{"formula": "AuRh2Y4(10-11) surface", "sg": "R-3m", "case": "film thickness 8.2 Å", "xc": "PBEsol", "density of states within about 0.2 eV of the Fermi level [states/eV per atom]": 0.930}
{"formula": "ordered In0.25Al0.75P", "sg": "R3m", "case": "neutral phosphorus vacancy (site 1 of 4), 32-atom supercell", "xc": "HSE06", "theoretical widest gap near the Fermi level [eV]": 1.063, "theoretical gap between filled and empty levels [eV]": 0.000}